Calculated properties

strontium lanthanum copper oxide Sr$_{3}$LaCu$_{2}$O$_{8}$ (space group No. 38)
functional: r²SCAN
nearest neighbours (Cu–O): 1.92 Å
nearest neighbours (La–O): 2.40 Å
nearest neighbours (Sr–O): 2.46 Å

intermetallic Ti$_{2}$Rh$_{5}$Sn (space group No. 55)
functional: r²SCAN
nearest neighbours (Ti–Rh): 2.55 Å
nearest neighbours (Rh–Sn): 2.67 Å